DFT results

When the Fe2P2O7(0 1 0) surface [C2/m] (4.0 Å film) is calculated with DFT-r2SCAN, the surface energy is 0.75 J m-2.

We ran DFT-PBEsol on Lu substituting for Y (next to 4 Pt and 8 Si) in Y2PtSi3 [Fmmm] (1 in 8) and found that its density of electronic states g(E) within roughly 0.4 eV on either side of the Fermi level is 0.352 states/eV per atom.

We ran DFT-PBEsol on Bi3SeS3 [P21/m] (remark: doubtful) and found that its density of electronic states g(E) within roughly 0.4 eV on either side of the Fermi level is 0.254 states/eV per atom.

When the TaNb2Si2(1 0 1) surface [P4/mbm] (12.3 Å film) is calculated with r2SCAN+SOC (remark: doubtful: it includes the strain energy of another functional's geometry), the surface energy is 2.60 J m-2.

When neutral sulfur on the selenium site in Zn3S2Se [I-4m2] (30-atom cell, from the pure elements) is calculated with DFT (LDA) (remark: doubtful: it includes the strain energy of another functional's geometry), the formation energy is -0.36 eV.

We ran DFT-PBEsol on the FeCo8(1 0 0) surface [I4/mmm] (14.8 Å film) and found that its density of electronic states g(E) within roughly 0.2 eV on either side of the Fermi level is 1.097 states/eV per atom, its spin polarization near the Fermi level is -67.67 % and its maximum spin magnetic moment on a single atom is 2.573 Bohr magnetons.

When the SnTe2(0001) surface [P-3m1] (11.3 Å film) is calculated with rev-vdW-DF2, the density of electronic states g(E) within roughly 0.2 eV on either side of the Fermi level is 0.543 states/eV per atom.

We ran r2SCAN+rVV10 on Sr2Au3Al6 [P31m] and found that its density of electronic states g(E) within roughly 0.4 eV on either side of the Fermi level is 0.390 states/eV per atom.